First-principles data

Task: estimate the RPBE result for a Si dangling bond with back-bonds to two Si and one Ge near the interface between SiO2 and Si0.75Ge0.25(110) pseudomorphic to Si (0.8 Å into the Si0.75Ge0.25 from interface 2, total charge 0, reaction: Si• + HF → Si-F + H) (remark: one path at one site in one model; the released atom ends up bonded, not free; not checked against measurements).
Answer: energy of the reaction-path starting point relative to the neutral dangling bond and HF at infinite separation 0.43 eV, E_TS relative to neutral DB + HF(g) 1.70 eV and final-state energy relative to the isolated neutral dangling bond and gas-phase HF 0.58 eV